Simulation summary

According to DFT (PBEsol), rhombohedral Mg₄Pd₅Bi₄ in R3m has a DOS near EF (about ±0.4 eV) of 0.353 states/eV per atom.
According to vdW-DF-C09, monoclinic La₂Pd₂AlGa₃Ge₂ in C2 has a DOS near EF (about ±0.4 eV) of 0.280 states/eV per atom.